DFT results

Formula & Symmetry & Case & experiment & Functional & Hole eff. mass (directional harmonic avg.) [m₀] \\
\hline
rhombohedral CdSe & No. 166 & - & CdSe (P63mc): hole mass = 0.6 m_e & MVS & 0.719 \\
CuCoS2 & P63/mmc & - & - & r²SCAN & 0.990 \\
BaCaBiBr & R-3m & on the lattice of BaCaSbBr & - & LAK & 1.364 \\
tetragonal CsSrBi & No. 129 & at 2 GPa & - & LDA & 0.637 \\